Formula & System & Theory & Remark & Vacuum level at the polarization's positive face minus that at its negative face [eV] \\
\hline
Pca2_1 ZrO$_2$ (011) slab in vacuum (8 cation layers) & polar axis along c, 3 HF adsorbed on each surface per 38 Å² cell & PBEsol on r²SCAN+rVV10 geometries & not checked against measurements; sensitive to the arrangement of H & -1.17 \\
Pca2_1 Hf$_{0.5}$Zr$_{0.5}$O$_2$ (101) slab in vacuum (8 cation layers) & P along c, Hf and Zr ordered on alternate planes, 3 NH substituted for as many O per 37 Å² on each face & r²SCAN on r²SCAN+rVV10 geometries & not checked against measurements; it may have no barrier to the lower form; sensitive to the arrangement of H; only metastable & -1.85 \\
a free-standing (011) film of 8 cation layers cut from polar orthorhombic (Pca21) HfO2 & polar axis c, with 1 × (O replaced by NH) on each face per 37 Å² cell & r²SCAN on r²SCAN+rVV10 geometries & not checked against measurements; it may have no barrier to the lower form; sensitive to the arrangement of H; only metastable & -1.29 \\